Formula; Symmetry; Case; Functional; Remark; Result
GePtS4; C2/m, #12; -; r2SCAN+rVV10; -; "electron affinity (EA) of a single layer 4.97 eV; monolayer thickness excluding van der Waals radii 2.69 Å; interlayer d-spacing of the bulk 5.63 Å; shortest interlayer contact 3.57 Å"
Sc3In; Pm-3m; dilute V solute; r²SCAN; "it replaces Sc; with a chemical potential of -0.03 eV for the replaced atom"; solution energy relative to the elemental solute 0.58 eV
Al5As3S3; Pmm2; S on Al's site, site 1a at 0 0 0, in the growth that favours it most; r2SCAN with HSE06 band edges; -; E_f(q = -3, EF = E_VBM) 8.84 eV
AgS6Ti3(10-10) surface; P-31c, #163; AgTi2S4 termination above Ti2S4; r²SCAN; -; E_surf 0.60 J m⁻²